DFT results

compound; space group; case; theory; remark; result
As2O3; -; Si substituting for As (site 2 of 2) in a sheet, 1 in 8; PBEsol; -; ΔE_sub -1.29 eV
MgO7Zn6; R3m; neutral magnesium antisite on the zinc site (site 5 of 6), 42-atom cell, from the pure elements; HSE06; doubtful: it includes the strain energy of another functional's geometry; ΔE_f -2.34 eV
AsIrTe; P2_1/c; -; PBEsol; without LO-TO splitting; top zone-centre optical mode 277 cm⁻¹
CuGaHf; P-62m; -; HSE06; -; formation energy from the elements -0.41 eV/atom
NNi6Zn2; P4/mmm; mercury at the zinc position, 1 in 8; HSE06; -; N(E) within ~0.4 eV of E_F 0.414 states/eV per atom
Ga2Al; P4/mmm; neutral Ga vacancy, 54-atom cell; r2SCAN; -; N(E) within ~0.4 eV of E_F 0.371 states/eV per atom
SnTi2Zn5; Pbam; -; HSE06; -; N(E) within ~0.4 eV of E_F 0.336 states/eV per atom
La3ScY12; P4/mmm; neutral lanthanum monovacancy (site 2 of 2), 32-atom cell, from the pure elements; PET-MAD-S 1.6 (machine-learned potential); -; ΔE_f 1.99 eV
(10-11)-oriented Ir3Sn4 surface; R-3m; 3.6 Å film; r2SCAN; -; surface energy σ 1.09 J/m^2
AlB2-type B2Ti; P6/mmm; ruthenium at the titanium position, 1 in 8; OFR2; doubtful: it includes the strain energy of another functional's geometry; ΔE_sub 3.61 eV
MoNb5; Cmmm; -; r2SCAN; -; atomic volume 17.5 Å³ per atom
(10-10)-oriented Cu2RhSc3 surface; P-3m1; 3.9 Å film; PBEsol; -; workfunction 3.14 eV